Calculated properties

1. ordered Mg₀.₃₇₅Hg₀.₁₂₅Zn₀.₅Te in P3m1, No. 156: HSE06 theoretical largest energy gap near the Fermi level 1.451 eV, theoretical electronic gap between occupied and empty levels 1.451 eV
2. MgLaSb₂ in P4/nmm, No. 129, neutral lanthanum self-interstitial, 64-atom supercell, elemental reference states: MACE-MPA-0 (machine-learned potential) formation energy E_f 2.22 eV